First-principles data

compound	case	method	remark	result
wet chemical oxidation of the Ge-Si bond in SiGe (cluster model GeH2F-SiH3) by HO2⁻ in water	+3 explicit H₂O, c(etchant) = 1 mol/L, stepwise oxidation, alternative to the most favorable path found	LC-ωPBE-D3(BJ)/SMD//B3LYP-D4	this method missed its lab check; rough, as a constrained structure stands in for a saddle; the vibrations don't confirm a saddle; ωB97M-V's barriers for Ge and SiGe are far above those from measured etch rates	largest free energy barrier at 25 °C measured from the reactants or any preceding minimum 80.3 kJ mol⁻¹
OH⁻ attack on a Si(OSiH3)F2-OSiH3 cluster representing SiO2 with Si–O bond rupture in aqueous medium	+1 explicit H2O, [etchant] = 1 M, associative route	ωB97M-V/SMD//B3LYP-D4	this method missed its lab check; with so few waters the barrier may be far off	largest free energy barrier at 25 °C measured from the reactants or any preceding minimum 65.0 kJ mol⁻¹; log10 of the pseudo-first-order Eyring rate constant per bond in s⁻¹ at 25 °C and 1 mol/L etchant 1.4
aqueous cleavage of the Si-N bond of Si(OSi(OH)3)(OH)2-NHSiH3 (a cluster model of nitride with silica on it) by HF2⁻ with NH4⁺	reactants plus 3 explicit H2O, preformed etchant complex conc. 1 M, associative mechanism	r²SCAN-D4/SMD//B3LYP-D4	this method missed its lab check; ωB97M-V's Si-N barriers are far below those from measured etch rates	largest free energy barrier at 25 °C measured from the reactants or any preceding minimum 31.2 kJ mol⁻¹; decadic logarithm of the Eyring–Polanyi rate per bond in s⁻¹ at 25 °C with the pre-formed etchant complex at 1 mol dm⁻³ 7.3
Si-N bond cleavage in Si(NH2)(OH)2-NH2 (silicon nitride cluster model) by HO2⁻ in water, O-O bond of HO2⁻ retained	3 added explicit waters, c(etchant) = 1 mol/L, associative path instead of the lowest path located	r²SCAN-D4/SMD//B3LYP-D4	this method missed its lab check; ωB97M-V's Si-N barriers are far below those from measured etch rates	largest free energy barrier at 25 °C measured from the reactants or any preceding minimum 29.5 kJ mol⁻¹
the aqueous cleavage of the Si-O bond of Si(OH)3-OAl(OH)3⁻ (a cluster model of a silicate of Al) by water (helped by H3PO4)	3 further explicit waters, etchant at 1 mol/L, an alternative to the lowest path found, associative path	PBE0-D3(BJ)/SMD//B3LYP-D4	this method missed its lab check; the metal has fewer neighbors than in many solids, so may react far more easily than its film; the metal may hold too few waters; forms with a further bridge, which can be much lower, were left out	largest free energy barrier at 25 °C measured from the reactants or any preceding minimum 80.2 kJ mol⁻¹
Sn-N bond-breaking reaction in wet etching of an oxidized tin nitride surface (modeled as the cluster SnF3-NHSn(OH)3) by aqueous OH⁻	1 M etchant, +3 explicit H2O, hydrolytic cleavage	LC-ωPBE-D3(BJ)/SMD//B3LYP-D4	this method missed its lab check; rough, as its top isn't a saddle; the metal has fewer neighbors than in many solids, so may react far more easily than its film; the metal may hold too few waters; ωB97M-V's barriers on metals are below measured ones; forms with a further bridge, which can be much lower, were left out	largest free energy barrier at 25 °C measured from the reactants or any preceding minimum 96.7 kJ mol⁻¹; log10 of the pseudo-first-order Eyring rate constant per bond in s⁻¹ at 25 °C and 1 mol/L etchant -4.2
aqueous cleavage of the Si-N bond of Si(OSi(OH)3)(OH)2-NHSiH3 (a cluster model of nitride with silica on it) by H2PO4⁻	explicit solvation by 3 further H2O, 1 mol dm⁻³ etchant, by an associative mechanism	PBE0-D3(BJ)/SMD//B3LYP-D4	this method missed its lab check; ωB97M-V's Si-N barriers are far below those from measured etch rates	largest free energy barrier at 25 °C measured from the reactants or any preceding minimum 47.2 kJ mol⁻¹; log10 of the pseudo-first-order Eyring rate constant per bond in s⁻¹ at 25 °C and 1 mol/L etchant 4.5
aqueous cleavage of the Si-O bond of Si(OH)3-OB(OH)3⁻ (a cluster model of borosilicate glass) by HF with H3PO4	reactants plus 3 explicit H2O, preformed etchant complex conc. 1 M, associative mechanism	ωB97M-V/SMD//B3LYP-D4	this method missed its lab check	largest free energy barrier at 25 °C measured from the reactants or any preceding minimum 53.8 kJ mol⁻¹; decadic logarithm of the Eyring–Polanyi rate per bond in s⁻¹ at 25 °C with the pre-formed etchant complex at 1 mol dm⁻³ 3.4
the aqueous cleavage of the Ti-O bond of TiF3-OSi(OH)3 (a cluster model of a silicate of Ti) by H3PO4	3 further explicit waters, etchant at 1 mol/L, a path on which the metal first binds the new group	PBE0-D3(BJ)/SMD//B3LYP-D4	this method missed its lab check; the metal has fewer neighbors than in many solids, so may react far more easily than its film; the metal may hold too few waters; ωB97M-V's barriers on metals are below measured ones; forms with a further bridge, which can be much lower, were left out	largest free energy barrier at 25 °C measured from the reactants or any preceding minimum 46.6 kJ mol⁻¹; log10 of the pseudo-first-order Eyring rate constant per bond in s⁻¹ at 25 °C and 1 mol/L etchant 4.6
oxidation of the Ge-Ge bond in the GeH(OH)2-GeH3 cluster (a model for germanium) by H2O2 in the presence of HF in aqueous medium	explicit solvation +3 H2O, 1 M etchant, components pre-bound, alternative to the lowest path located, stepwise oxidation	ωB97M-V/SMD//B3LYP-D4	this method missed its lab check; ωB97M-V's barriers for Ge and SiGe are far above those from measured etch rates	largest free energy barrier at 25 °C measured from the reactants or any preceding minimum 127.0 kJ mol⁻¹
Si(OSiH3)F2–OSiH3 + H2O (aqueous Si–O cleavage, SiO2 cluster model)	with 1 more explicit water, in pure H2O, adduct-forming associative path	r²SCAN-D4/SMD//B3LYP-D4	this method missed its lab check	largest free energy barrier at 25 °C measured from the reactants or any preceding minimum 60.3 kJ mol⁻¹; common logarithm of the transition-state theory (TST) rate per bond per second in pure water at 25 °C 2.2
aqueous cleavage of the Si-O bond of Si-OH at a corner of the cube Si8O12, whose other corners bear H (a cluster model of SiO2) by acid hydrolysis with H3O⁺	explicit solvation by 3 further H2O, 1 mol dm⁻³ etchant, by an associative mechanism	LC-ωPBE-D3(BJ)/SMD//B3LYP-D4	this method missed its lab check; probably too high, as the hydronium must stay beside the bond	largest free energy barrier at 25 °C measured from the reactants or any preceding minimum 92.5 kJ mol⁻¹; log10 of the pseudo-first-order Eyring rate constant per bond in s⁻¹ at 25 °C and 1 mol/L etchant -3.4
aqueous cleavage of the Sn-O bond of Sn(CH3)(OH)2-OSn(OH)2CH3 (a cluster model of a tin-oxo resist) by acetic acid	3 additional explicit H₂O, etchant at 1 mol L⁻¹, path starting with binding of the new group at the metal center	ωB97M-V/C-PCM//B3LYP-D4	this method missed its lab check; rough, as its top isn't a saddle; the metal has fewer neighbors than in many solids, so may react far more easily than its film; the metal may hold too few waters; ωB97M-V's barriers on metals are below measured ones; forms with a further bridge, which can be much lower, were left out	largest free energy barrier at 25 °C measured from the reactants or any preceding minimum 40.0 kJ mol⁻¹; log10 of the pseudo-first-order Eyring rate constant per bond in s⁻¹ at 25 °C and 1 mol/L etchant 5.8
the aqueous cleavage of the Zr-O bond of Zr(OH)2F-OZr(OH)3 (a cluster model of ZrO2) by HF2⁻	3 further explicit waters, etchant at 1 mol/L, an alternative to the lowest path found, a path on which the metal first binds the new group	LC-ωPBE-D3(BJ)/SMD//B3LYP-D4	this method missed its lab check; the metal has fewer neighbors than in many solids, so may react far more easily than its film; the metal may hold too few waters; ωB97M-V's barriers on metals are below measured ones; forms with a further bridge, which can be much lower, were left out	largest free energy barrier at 25 °C measured from the reactants or any preceding minimum 59.6 kJ mol⁻¹
Si–Ge bond cleavage in SiH(GeH3)F-GeH3 (a cluster model of SiGe) by HF in aqueous solution	explicit solvation by 3 further H2O, 1 mol dm⁻³ etchant, by an associative mechanism	r²SCAN-D4/SMD//B3LYP-D4	this method missed its lab check; ωB97M-V's barriers for Ge and SiGe are far above those from measured etch rates	largest free energy barrier at 25 °C measured from the reactants or any preceding minimum 68.3 kJ mol⁻¹; log10 of the pseudo-first-order Eyring rate constant per bond in s⁻¹ at 25 °C and 1 mol/L etchant 0.8
aqueous etching reaction in which HF acts with HCl to split the Si–N bond of Si(OH)F2-NHSiH3 (a model cluster for Si3N4)	reactants plus 3 explicit H2O, preformed etchant complex conc. 1 M, associative mechanism	ωB97M-V/SMD//B3LYP-D4	this method missed its lab check; ωB97M-V's Si-N barriers are far below those from measured etch rates	largest free energy barrier at 25 °C measured from the reactants or any preceding minimum 39.6 kJ mol⁻¹; decadic logarithm of the Eyring–Polanyi rate per bond in s⁻¹ at 25 °C with the pre-formed etchant complex at 1 mol dm⁻³ 5.9
oxidation of the Si–H bond in the silicon cluster model Si(SiH3)3–H by aqueous H2O2	extra explicit H2O: 2, etchant: 1 mol/L, reaction type: multistep oxidation	ωB97M-V/SMD//B3LYP-D4	this method missed its lab check	largest free energy barrier at 25 °C measured from the reactants or any preceding minimum 142.2 kJ mol⁻¹; log10 of the pseudo-first-order Eyring rate constant per bond in s⁻¹ at 25 °C and 1 mol/L etchant -12.1; log_10 of the per-bond second-order Eyring rate constant (M⁻¹ s⁻¹) at 25 °C in the dilute limit -12.1
H3PO4 etching of the B–N bond of B(NH2)(OH)–NHB(NH2)2 in water, a cluster representation of boron nitride	3 added explicit waters, c(etchant) = 1 mol/L, associative path instead of the lowest path located	PBE0-D3(BJ)/SMD//B3LYP-D4	this method missed its lab check	largest free energy barrier at 25 °C measured from the reactants or any preceding minimum 46.1 kJ mol⁻¹
reaction of the SiGe model cluster Si(OH)3-GeH3 with OH⁻ and N(CH3)4⁺ in water that breaks the Si–Ge bond	reactants plus 3 explicit H2O, preformed etchant complex conc. 1 M, associative mechanism	PBE0-D3(BJ)/SMD//B3LYP-D4	this method missed its lab check; ωB97M-V's barriers for Ge and SiGe are far above those from measured etch rates	largest free energy barrier at 25 °C measured from the reactants or any preceding minimum 62.4 kJ mol⁻¹; decadic logarithm of the Eyring–Polanyi rate per bond in s⁻¹ at 25 °C with the pre-formed etchant complex at 1 mol dm⁻³ 1.9
the aqueous cleavage of the In-P bond of In(OH)2(H2O)-PH2 (a cluster model of InP) by acid hydrolysis with H3O⁺	1 further explicit water, etchant at 1 mol/L, hydrolysis	DLPNO-CCSD(T)/CBS//B3LYP-D4 plus ωB97M-V/SMD solvation	this method missed its lab check; the metal has fewer neighbors than in many solids, so may react far more easily than its film; the metal may hold too few waters; with so few waters the barrier may be far off; ωB97M-V's barriers on metals are below measured ones	largest free energy barrier at 25 °C measured from the reactants or any preceding minimum 110.8 kJ mol⁻¹; log10 of the pseudo-first-order Eyring rate constant per bond in s⁻¹ at 25 °C and 1 mol/L etchant -6.6
wet HF + HCl etching of the Si–O bond in Si(OH)2–O of the cyclic strained-SiO2 model Si(OH)2O(SiH2O)2, aqueous	reactants plus 3 explicit H2O, preformed etchant complex conc. 1 M, associative mechanism	LC-ωPBE-D3(BJ)/SMD//B3LYP-D4	this method missed its lab check	largest free energy barrier at 25 °C measured from the reactants or any preceding minimum 61.7 kJ mol⁻¹; decadic logarithm of the Eyring–Polanyi rate per bond in s⁻¹ at 25 °C with the pre-formed etchant complex at 1 mol dm⁻³ 2.0
the aqueous cleavage of the W-O bond of WO2(OH)-OWO2OH (a cluster model of WO3) by HF	6 further explicit waters, etchant at 1 mol/L, a path on which the metal first binds the new group	LC-ωPBE-D3(BJ)/SMD//B3LYP-D4	this method missed its lab check; the metal has fewer neighbors than in many solids, so may react far more easily than its film; the metal may hold too few waters; ωB97M-V's barriers on metals are below measured ones; forms with a further bridge, which can be much lower, were left out	largest free energy barrier at 25 °C measured from the reactants or any preceding minimum 61.7 kJ mol⁻¹; log10 of the pseudo-first-order Eyring rate constant per bond in s⁻¹ at 25 °C and 1 mol/L etchant 2.0
the aqueous cleavage of the Ge-O bond of GeH3-OH by acid hydrolysis with H3O⁺	3 further explicit waters, etchant at 1 mol/L, associative path	LC-ωPBE-D3(BJ)/SMD//B3LYP-D4	this method missed its lab check	largest free energy barrier at 25 °C measured from the reactants or any preceding minimum 36.2 kJ mol⁻¹; log10 of the pseudo-first-order Eyring rate constant per bond in s⁻¹ at 25 °C and 1 mol/L etchant 6.5
aqueous oxidation of the Si-Si bond of SiH(OH)-SiH2 in the ring SiH(OH)(SiH2)3 (a cluster model of amorphous silicon) by HO2⁻	extra explicit H2O: 3, etchant: 1 mol/L, reaction type: multistep oxidation	r²SCAN-D4/SMD//B3LYP-D4	this method missed its lab check	overall free-energy barrier ΔG‡ (25 °C, largest climb from the reactants or any earlier minimum, even an off-pathway one) 26.7 kJ mol⁻¹